Within r2SCAN+rVV10, cubic VCr2Mn (F-43m, no. 216) (remark: doubtful) is found to have a cell volume per atom of 12.9 A^3/atom.
Within SevenNet-l3i5 (machine-learned potential), monoclinic Y8FeSb3Te2Se2 (C2/m, no. 12) is found to have a cell volume per atom of 28.2 A^3/atom.
Fe6GeGa (P-6m2) was studied in GGA-PBEsol, where its cell volume per atom equals 11.5 A^3/atom.
Within r²SCAN, monoclinic PbCdOCl2 (P21/c, no. 14) is found to have a cell volume per atom of 23.0 A^3/atom.